Within GGA-PBEsol, the band of the bend of OH bonded to two Hf (the 2nd highest in wavenumber of 5 such; one mode per cell) at the reacting site before the step O-H* + RuCp2 → O-Ru(C5H5)* + CpH on HfO<sub>2</sub>(-111) (monoclinic, hydroxylated, terminal OH 2.3/nm², bridging OH 2.3/nm²) (1.3 nm² cell) (remark: such values missed their lab check in r2SCAN+rVV10) is found to have a harmonic wavenumber of 1035 1/cm.
Within r2SCAN meta-GGA, an O atom (bonded to 2 In and 2 Zn; 3.72 Å from the defect) at an O vacancy holding two H (charge +2; as one H on metal and a hydroxyl; the missing O was bonded to 3 In; nearest metals In at 2.0 Å, In at 2.1 Å, In at 2.3 Å, Zn at 3.4 Å and In at 3.6 Å) in indium zinc oxide (amorphous, 5 In per 1 Zn) (remark: such values missed their lab check; a learned potential made the glass) is found to have a ¹⁷O quadrupolar coupling constant C_Q of -1.60 MHz and an asymmetry parameter η of the electric field gradient tensor of 0.33.
a Si dangling bond back-bonded to three O atoms near the interface of SiO<sub>2</sub> on Si<sub>0.75</sub>Ge<sub>0.25</sub>(110) strained to Si (4.3 Å into the amorphous SiO2 from interface 2, total charge 0, reaction: Si-F + H2O → Si-OH + HF) was studied in RPBE (remark: one path at one site in one model; not checked against measurements), where its ΔE‡ (forward) equals 1.22 eV, its E<sub>a</sub>,rev equals 0.71 eV and its reaction energy ΔE<sub>r</sub> (E<sub>FS</sub> − E<sub>IS</sub>) equals 0.51 eV.
Within harmonic transition-state theory on optB88-vdW//rev-vdW-DF2, the reaction PtF6* → PtF5* + F* on Si-terminated PtSi(011) (axes b < a < c) precovered with 3.8 CH3 per nm² (1.58 nm² cell) (remark: the same calculation in rev-vdW-DF2 missed its lab check on clean surfaces' barriers; an adsorbed state may be short-lived; it may split as it lands; no saddle, as the path falls straight to the products; may be too fast, as any rise to the separated fragments isn't counted; further bonds break past the saddle) is found to have a log10(k<sub>f</sub>/s⁻¹) at 200 °C of 13.0, a log10(k<sub>f</sub>/s⁻¹) at 300 °C of 13.1 and a log10(k<sub>f</sub>/s⁻¹) at 400 °C of 13.1.
The band of the O-H stretch of hydrogen-bonded OH bonded to two Al and Hf (the lower in wavenumber of 2 such; one mode per cell) at the reacting site after the step O-H* + Hf(OMe)4 → O-Hf(OMe)3* + MeOH on hydroxyl-terminated α-Al<sub>2</sub>O<sub>3</sub>(0001) (15.3 μ-OH/nm²) (1.4 nm² cell) was studied in r2SCAN+rVV10 (remark: such values missed their lab check in r2SCAN+rVV10; the product may have lower forms; rough for a hydrogen-bonded group), where its 0→1 transition wavenumber (Morse oscillator estimate) equals 3427 1/cm.
an isolated W adatom on one Rh layer pseudomorphic with Ir(111) was studied in RPBE (remark: not checked against measurements; the added element's arrangement is assumed), where its ΔE<sub>hop</sub>, easy direction equals 0.523 eV.
Within HSE06-D3(BJ)//r2SCAN+rVV10, the etch step (*N)2(*NH)SiCl + Cl2(g) → (*N)(*NH)SiCl2 + *NCl (Cl2 breaking the Si-N back bond (to *N)) on β-Si<sub>3</sub>N<sub>4</sub>(0001) with 6.0 × 10¹⁴ NH<sub>2</sub>/cm² and 6.0 × 10¹⁴ NH/cm² (1.50 nm² cell) (remark: r2SCAN+rVV10 missed its lab check on barriers; a lower path may exist) is found to have a barrier height ΔE‡ above the adsorbed pre-reaction complex of 3.63 eV, a saddle-point energy relative to the separated-reactant asymptote of 3.07 eV, an energy barrier for the reverse reaction, starting from an intermediate of 0.77 eV and an E<sub>a</sub>,overall (largest value of later-state energy minus earlier-state energy) of 3.63 eV.
Within RPBE on r2SCAN geometries, an added Re atom in a-Ta<sub>4</sub>N (relaxed from the largest voids, mean over sites) (remark: the same calculation in r2SCAN missed its lab check; a learned potential made the glass; other atoms move most in some hops; single hops understate the barrier to diffusion) is found to have a minimum migration energy for one hop of 2.01 eV and a solution energy at the saddle point of the lowest-barrier hop, relative to bulk Re of 1.91 eV.